Computed values

Mn5Pd (P-3m1, trigonal), with the lattice vectors of Co5Pd by DFT-PBEsol (remark: doubtful) → net magnetic moment 0.16 μB per atom